tetragonal Ge2Mo2NbZr in P4mm, No. 99
functional: DFT (r2SCAN)
V/N: 16.9 Å3/atom

tetragonal CoTe4Zn3 in P-42m, No. 111
functional: hybrid DFT (HSE06)
V/N: 28.8 Å3/atom

cubic NbPd2Sn in Fm-3m, No. 225
functional: DFT (r2SCAN)
V/N: 17.1 Å3/atom

orthorhombic CHf2N2V2 in Imm2, No. 44
functional: SG4
V/N: 11.5 Å3/atom

Rb2OsO2F4 in C2/m
functional: SevenNet-l3i5 (machine-learned potential)
V/N: 17.3 Å3/atom

tetragonal Ag2BeSe4Ti in I-4, No. 82, under 1 GPa pressure
functional: SevenNet-0 (machine-learned potential)
V/N: 23.6 Å3/atom

monoclinic NiSi2Sr in C2/m, No. 12
functional: MACE-MPA-0 (machine-learned potential)
V/N: 19.1 Å3/atom

orthorhombic C2Ge6PbSi7 in Imm2, No. 44, +0.8% uniaxial deformation along [001]
functional: DFT (r2SCAN)
V/N: 19.0 Å3/atom